Computed values

Sr2CaPbTe4 in P2/m, +0.5% uniaxial strain along [001] by HSE06 (remark: without LO-TO splitting) → ω_max(Γ) 174 cm^-1
rhombohedral Sn3Ge2CPb2 in R3m by r2SCAN → B0 45 GPa